First-principles data

DFT-r2SCAN predicts that a chlorine-for-phosphorus substitution (ClP) in SrPdP (I41md, No. 109) (substituted fraction x = 1/10) has a density of states within about 0.4 eV of the Fermi level of 0.398 states/eV per atom.
DFT-HSE06 gives the (001) surface of FeCo5Ga6 (Immm) (6.0 Å film) a calculated band gap of 0.00 eV.
SevenNet-l3i5 (machine-learned potential) predicts that ThNiSi (I41md, No. 109) has a volume of 19.4 Å³/atom.
DFT-r2SCAN predicts that a neutral native strontium interstitial (Sr_i) in SrRuCoO6 (P312, No. 149) (27 atoms/cell) has a net spin moment of the cell of 9 μB and a largest spin moment on one atom of 1.910 μB.
DFT (LDA) gives a silicon-for-gallium substitution (SiGa) in Mg5GaSn (P4/mmm, No. 123) (substituted fraction x = 1/8) (remark: doubtful) a density of states within about 0.4 eV of the Fermi level of 0.281 states/eV per atom.
DFT (LDA) predicts that the (001) surface of InHBr (C2/m) (17.9 Å film) has an ionization energy of 5.36 eV.
SevenNet-l3i5 (machine-learned potential) predicts that Sc2S (P4/nmm, No. 129) has a volume of 20.2 Å³/atom.
DFT-r2SCAN gives a selenium-for-phosphorus substitution (SeP) (site 1 of 3) in Al2B6N5P3 (P3m1, No. 156) (dopant: Se, 16.7%) a change in volume per atom of 4.813 %.